| crystal | space group | case | method | electron affinity (EA) [eV] |
|---|---|---|---|---|
| GaSe | - | S substituting for Se (site 1 of 3) in a sheet, 1 in 18 | DFT-HSE06 | 3.28 |
| Cd₂MgS₃ | - | (101̄0)-oriented film, ~10 Å thick ({211} of the parent cubic lattice), outermost Cd replaced by Hg | DFT-PBEsol | 4.98 |
| Al₂CuSe₃I(010) slab | #8 | film thickness 3.9 Å | DFT-HSE06 | 2.79 |
| PbSr₄Se₅(100) slab | #87 | film thickness 14.7 Å | DFT-HSE06 | 2.12 |